{"compound": "Al1 As2 B1", "space_group": "R3m", "system": "external pressure of 5 GPa", "method": "PBE+D3(BJ)", "calculated band gap [eV]": 0.3}
{"compound": "layered LiCoO2", "space_group": "R-3m", "method": "mBJ", "calculated band gap [eV]": 3.9}